formula  symmetry  case  functional  remark  result
Sc2AlN3  Immm, #71  applied [001]–[100] shear of +6.75%  HSE06  -  theoretical band gap 1.52 eV
Al3InN4  Pm-3m, #221  -  PBE+rVV10L  -  formation energy -0.68 eV/atom
SiGe  Imm2, #44  uniaxial [100] strain of +1.6%  Tersoff (force field)  -  volume 21.5 Å³/atom
Cd3HgSe3Te  P3m1, #156  -  r²SCAN  without LO-TO splitting  highest zone-center phonon 186 cm-1